Calculated properties

CCHCCCHCHCC_ads on rhodium (100)
functional: rev-vdW-DF2
q_Bader(ads): -1.07 e
work function change upon adsorption at one adsorbate per 1.16 nm²: -0.69 eV
highest harmonic vibrational frequency of the adsorbate: 3087 cm⁻¹

bixbyite In2O3 (space group Ia-3), C on O's site next to Sn on In's site, in its lowest form at each charge
functional: r2SCAN meta-GGA
remark: the pair may not be bound; its two charges lie on unlike sites or axes; not checked against measurements
(+2/0) level relative to the valence band maximum: 1.52 eV
pressure coefficient of the energy separation from the VBM up to the (+2/0) level: -6 meV/GPa
rate of change with pressure of E_C − E_T for the (+2/0) level: 40 meV/GPa

hydroxylated α-Al2O3(0001), with 15.3 bridging OH per nm², O atom (bonded to C and Ta; accepting 2 H bonds from O; one of 5 alike) of intact adsorbed Ta(OEt)5, coverage 0.73 per nm²
functional: HSE06 ΔSCF on r2SCAN+rVV10 geometries
remark: not checked against measurements
core-level O 1s binding-energy shift (relative to O bonded to C and Ta in gaseous Ta(OEt)5): -1.02 eV

hexagonal lanthana (space group P3̄m1), complex formed by Ge incorporated on the La sublattice and Ge incorporated on the La sublattice (Ge_La–Ge_La), charge +1, spin 1/2, about C1 symmetry, nucleus: Ge with 3 O at 1.80 to 1.87 Å, part of the defect and with the most spin
functional: HSE06 hybrid DFT
remark: this charge is never the stable one; the isotropic part lacks core polarization
⁷³Ge Fermi contact hyperfine interaction: -616 MHz
⁷³Ge axial hyperfine parameter b (defined by A∥ = a + 2b): -19.3 MHz

amorphous In-Ga-Zn oxide (In:Ga:Zn = 1:3:6), 11 O atoms (those within 4 Å of the defect) at interstitial H (charge -1; as H on metal; nearest metals Zn at 1.6 Å, Zn at 1.8 Å, Ga at 2.5 Å, Zn at 3.1 Å and In at 3.2 Å)
functional: r2SCAN meta-GGA
remark: not checked against measurements; a learned potential made the glass; usually not the lowest form at this charge; without the cell's charged background, about 0.2 eV higher per unit of positive charge
average initial-state O 1s core-level binding energy shift relative to the same atoms in the defect-free structure: -0.02 eV

W (space group Im-3m), adsorbed atomic H on the (110) surface, unreconstructed, with the step along [1-11], on the vicinal (5 4 -1) surface with terraces 11.6 Å wide, one H per 8.2 Å of step
functional: DFT (PBEsol)
remark: the same calculation in r2SCAN+rVV10 missed its lab check
energetic preference for the best step site over the best terrace site (positive for accumulation at steps): 0.18 eV
change in step line energy upon H segregation from the terrace to the step edge: -22 meV/Å
log10 enrichment factor of the preferred step site over the preferred terrace site from dilute-limit Boltzmann statistics at 25 °C: 3.0
log10 enrichment factor of the preferred step site over the preferred terrace site from dilute-limit Boltzmann statistics at 200 °C: 1.9
log10 enrichment factor of the preferred step site over the preferred terrace site from dilute-limit Boltzmann statistics at 400 °C: 1.3

α-quartz silica, complex formed by Mg incorporated on the Si sublattice and Ge incorporated on the Si sublattice (Mg_Si–Ge_Si), charge -1, spin 1/2, about C1 symmetry, nucleus: Si with 4 O at 1.61 to 1.62 Å, 5.78 Å from the atom with the most spin
functional: HSE06 hybrid DFT
remark: HSE06, which gave the structure, may spread the hole too far; the isotropic part lacks core polarization
²⁹Si Fermi contact term: 1.06 MHz
axial component b of the ²⁹Si hyperfine tensor (A∥ = a + 2b): -0.22 MHz

amorphous In-Ga-Zn oxide (In:Ga:Zn = 1:1:2), In atom (bonded to 6 O; 3.59 Å from the defect) at interstitial H (charge -1; as a hydroxyl; nearest metals Zn at 2.4 Å, Zn at 2.4 Å, Zn at 2.5 Å, Zn at 2.8 Å and In at 2.9 Å)
functional: LAK on r2SCAN geometries
remark: such values missed their lab check, which had only other elements; a learned potential made the glass; it may ionize in a larger cell; metals trap two of the electrons, and in HSE06 such forms are almost never as stable as charge +1; includes a lasting rearrangement of the glass
¹¹⁵In NQCC (C_Q): 131 MHz

perovskite CaTiO3 with 6 Pb for Ca in 8 formula units, one quasi-random cell, stress-free, space group Pmm2
functional: r2SCAN+rVV10
remark: not checked against measurements; functionals give different forms of the perovskite cell
maximum displacement d_max of O from its ideal site: 0.28 Å

Ga-Zn-O in the amorphous phase (Ga:Zn at. ratio 1:1), O atom (bonded to 1 Ga and 3 Zn; 3.69 Å from the defect) at interstitial H (charge +1; as a hydroxyl; nearest metals Zn at 2.4 Å, Zn at 2.4 Å, Zn at 2.6 Å, Ga at 2.7 Å and Zn at 2.7 Å)
functional: HSE06 on r2SCAN geometries
remark: such values missed their lab check; a learned potential made the glass; includes a lasting rearrangement of the glass
C_Q(¹⁷O): -3.32 MHz

gas-phase dissociative ionization e⁻ + BMe3(OMe2) → BMe2(OMe2) + CH3⁺ + 2 e⁻
functional: ωB97M-V//ωB97X-D3(BJ)
remark: not checked against measurements
0 K thermochemical limit for the reaction: 14.05 eV

amorphous InGaZnO4, O atom (bonded to 1 In, 1 Ga and 2 Zn; 3.06 Å from the defect) at an O vacancy with one H 2.7 Å away (charge -1; as H on metal; the missing O was bonded to 1 In and 2 Zn; the metals nearest to the vacant site are Zn at 1.2 Å, Zn at 1.8 Å, In at 2.3 Å, Ga at 2.9 Å and Ga at 2.9 Å)
functional: HSE06 on r2SCAN geometries
remark: such values missed their lab check; a learned potential made the glass; metals trap two of the electrons, and in HSE06 such forms are almost never as stable as charge +1
C_Q(¹⁷O): 1.56 MHz

GaSb (space group F-43m), Te on Sb's site at the Ga core of the 90° Shockley partial, Burgers vector 1/6⟨112⟩, line along ⟨110⟩, glide plane (111), core structure: glide set, with the double-period reconstruction, one defect per 17.3 Å of line
functional: r2SCAN meta-GGA
shortest bond length of Te at the dislocation core in the +1 charge state: 2.73 Å
Löwdin Q(Te), core site, charge state +1: 0.22 e
core-centre distance of the minimum-energy site, charge +1: 1.1 Å
ΔV/V (Voronoi) of its most favorable site in the clean core (q = +1): 2.7 %

Ru(0001)-(2×2)-O (hcp hollow, 1/4 ML), band of the antisymmetric deformation of CH3 bonded to N (the lower in wavenumber of 2 such; one mode per cell) at the reacting site after the step Hf(NMe2)4 → Hf(NMe2)3* + NMe2*, 1.0 nm² per periodic cell
functional: DFT (PBEsol)
remark: not checked against measurements; the product may have lower forms
IR intensity per cell with the field normal to the surface: 0.4 km/mol

gaseous GaMe2(iBu), name: isobutyldimethylgallium
functional: binary-encounter-Bethe (BEB) theory on G0W0 levels//ωB97X-D3(BJ)
remark: not checked against measurements
total electron-impact ionization cross section at 10 eV: 0.143 Å²
total electron-impact ionization cross section at 12 eV: 0.754 Å²
total electron-impact ionization cross section at 15 eV: 2.98 Å²
total electron-impact ionization cross section at 20 eV: 8.09 Å²
total electron-impact ionization cross section at 30 eV: 15.2 Å²
total electron-impact ionization cross section at 50 eV: 20.8 Å²

Si substituting for Cu at the metastable form of the coincidence interface of Al-terminated θ-CuAl2(001) with N-terminated WC-type TaN(0001), most stable site, one solute atom per 1.08 nm², matched at 3:15 surface cells, rotated by 15°, TaN strained by 0.1% and -3.7%
functional: r2SCAN meta-GGA
remark: an idealized interface, with no sites tried inside the TaN; the clean interface may be only metastable; a lower structure may exist
nearest Cu neighbour distance from the Si solute: 2.30 Å
nearest Al neighbour distance from the Si solute: 2.55 Å
Bader partial charge of the Si impurity atom: -1.65 e
Si solute Voronoi volume: 14.2 Å^3